Computed values

Calculations on Fe₃C [P6₃22, #182] (-2.25% equibiaxial strain in (0001), other strain components zero) with GGA-PBEsol yield an E_strain of 15.79 meV atom⁻¹ and a mean in-plane stress σ∥ (positive = tensile) of -12.87 GPa.
Calculations on Y₃PdIn₅ [P6̄2m, #189] (-1.5% strain applied along the [11̄00] axis) with HISS yield a volume per atom of 23.7 A^3/atom.